Simulation summary

Q: What does r2SCAN on HSE06 geometries give for a C dopant on an O site neighboring a Cl dopant on an O site in monoclinic zirconium(IV) oxide [P2$_{1}$/c] (charge -2, spin 1/2, on the O site with 4 Zr at a mean 2.21 Å and the O site with 3 Zr at a mean 2.09 Å, about C1 symmetry, nucleus: Zr with 6 O at 2.11 to 2.28 Å and 1 Cl at 2.41 Å, with the most spin) (remark: hardly checked against measurements for such a metal; much of the isotropic part may be the PAW potential's error; the isotropic part is numerically unsure by about 3 MHz; the orbital term is left out, and may be large; the isotropic part lacks core polarization; in a test radical the isotropic part was over 25% off the all-electron value)?
A: The isotropic ⁹¹Zr hyperfine coupling a is 46.4 MHz.

Q: What does hybrid DFT (HSE06) give for a Cr dopant on a Hf site in HfZrO$_{4}$ (hafnium zirconate) [Pc] (polar orthorhombic phase, Hf and Zr in alternate (001) planes, charge +1, spin 1/2, about C1 symmetry, nucleus: Zr with 7 O at 2.03 to 2.30 Å, 3.33 Å from the atom with the most spin) (remark: hardly checked against measurements for such a metal; may be spin-contaminated; the isotropic part is numerically unsure by about 3 MHz; the isotropic part lacks core polarization)?
A: The isotropic ⁹¹Zr hyperfine coupling a is -12.8 MHz.